monoclinic ZrO₂(1̄11) hydroxylated to 4.5 bridged OH groups/nm², surface Zr atom (bonded to 6 O, and to O of the adsorbate; 1.6 Å below the adsorbate-free surface's top heavy atom) beside intact adsorbed N2O, surface concentration Γ = 0.75 nm⁻² by HSE06 ΔSCF on r2SCAN+rVV10 geometries (remark: its lab check passed, but had no case like this; its calibration, in a metal, may not carry over; less sure for a transition metal in a compound) → core-level Zr 3d5/2 binding energy (from the vacuum level of the adsorbate-free surface, calibrated to one measured line) 185.93 eV